First-principles data

HSE06 predicts that N on O's site next to Ti on In's site in bixbyite In2O3 in Ia-3 (charge +3, spin 1/2, on the In site with 6 O at a mean 2.19 Å, about C1 symmetry, nucleus: In with 5 O at 2.12 to 2.17 Å and 1 N at 2.52 Å, 2.52 Å from the atom with the most spin) (remark: the isotropic part lacks core polarization) has a ¹¹⁵In isotropic hyperfine constant of -22.3 MHz and an anisotropic ¹¹⁵In hyperfine interaction constant b (A∥ = a + 2b) of 7.56 MHz.